Q: What does GGA-PBEsol give for PdNi3Sn4 (Pm) (+1% biaxial strain in the (100) plane)?
A: The unit-cell parameter a is 5.867 angstrom, the lattice parameter b is 3.848 angstrom, the lattice parameter c is 6.058 angstrom, the D_calc is 9.196 g/cc, the mean distance to the closest neighbouring atom is 2.554 angstrom and the shortest Sn nearest-neighbour distance is 2.497 angstrom.

Measurements on CsPbCl3 (Pm-3m) find a = 5.605 Å (cubic) and a density of 4.168 g/cm³ (cubic perovskite, 323 K, X-ray).
Task: estimate the GGA-PBE result for cubic CsPbCl3 (Pm-3m).
Answer: unit-cell parameter a 5.725 angstrom, D_calc 3.950 g/cc, mean distance to the closest neighbouring atom 3.100 angstrom, shortest Cs nearest-neighbour distance 4.049 angstrom and longest Cs bond length in the first coordination shell 4.049 angstrom

Q: What does GGA-PBE give for InFe2GaO6 (P-3m1)?
A: The unit-cell parameter a is 3.288 angstrom, the lattice parameter c is 12.20 angstrom, the D_calc is 5.704 g/cc, the mean distance to the closest neighbouring atom is 2.002 angstrom, the shortest Ga nearest-neighbour distance is 2.116 angstrom and the longest Ga bond length in the first coordination shell is 2.116 angstrom.

When unstrained MnFeAs (Cu2Sb type, P4/nmm) is measured, a = 3.735, c = 6.035 Å.
Q: What does GGA-PBE give for MnFeAs (P4/nmm) (-1.5% uniaxial deformation along [110])?
A: The unit-cell parameter a is 3.701 angstrom, the lattice parameter c is 5.857 angstrom, the D_calc is 7.689 g/cc, the mean distance to the closest neighbouring atom is 2.396 angstrom, the shortest Mn nearest-neighbour distance is 2.470 angstrom and the longest Mn bond length in the first coordination shell is 2.679 angstrom.

Q: What does PBE+U give for Na2CdVF7 (Imma)?
A: The unit-cell parameter a is 7.704 angstrom, the lattice parameter b is 10.93 angstrom and the lattice parameter c is 7.828 angstrom.

Q: What does PBE+D3(BJ) give for TaPt3S2Se6 (Pm) (+2% (010) biaxial strain)?
A: The unit-cell parameter a is 8.394 angstrom, the lattice parameter b is 3.582 angstrom, the lattice parameter c is 8.426 angstrom, the D_calc is 8.630 g/cc, the mean distance to the closest neighbouring atom is 2.461 angstrom and the shortest Se nearest-neighbour distance is 2.479 angstrom.

Task: estimate the GGA-PBEsol result for Al3V3N8 (P-6) (-0.8% uniaxial deformation along [1-100]).
Answer: unit-cell parameter a 7.984 angstrom, lattice parameter c 3.120 angstrom, D_calc 3.313 g/cc, mean distance to the closest neighbouring atom 1.775 angstrom, shortest N nearest-neighbour distance 1.727 angstrom and longest N bond length in the first coordination shell 1.925 angstrom

Task: estimate the GGA-PBE result for Ga5As2Sb3 (R3m).
Answer: unit-cell parameter a 4.274 angstrom, lattice parameter c 52.22 angstrom, D_calc 5.209 g/cc and mean distance to the closest neighbouring atom 2.579 angstrom

Q: What does GGA-PBEsol give for YAlSe3 (R-3c)?
A: The unit-cell parameter a is 7.027 angstrom, the lattice parameter c is 15.63 angstrom, the D_calc is 5.259 g/cc and the mean distance to the closest neighbouring atom is 2.572 angstrom.

Task: estimate the GGA-PBE result for Sr2TiRuO6 (P4/mmm) (at p = 2 GPa).
Answer: unit-cell parameter a 3.911 angstrom, lattice parameter c 7.933 angstrom, D_calc 5.750 g/cc, mean distance to the closest neighbouring atom 2.113 angstrom and mean Ti-site bond distance (CN = 6) 1.953 angstrom

Q: What does GGA-PBE give for CaSrTi2O6 (P4mm) (+3% (001) biaxial strain)?
A: The unit-cell parameter a is 4.009 angstrom, the lattice parameter c is 7.764 angstrom, the D_calc is 4.250 g/cc, the mean distance to the closest neighbouring atom is 2.078 angstrom, the shortest Sr nearest-neighbour distance is 2.712 angstrom and the longest Sr bond length in the first coordination shell is 2.931 angstrom.

Q: What does rVV10 give for SbNiS3 (C2/m) (at p = 3 GPa)?
A: The unit-cell parameter a is 6.684 angstrom, the lattice parameter b is 10.62 angstrom, the lattice parameter c is 5.970 angstrom, the D_calc is 4.749 g/cc, the mean distance to the closest neighbouring atom is 2.369 angstrom and the shortest S nearest-neighbour distance is 2.316 angstrom.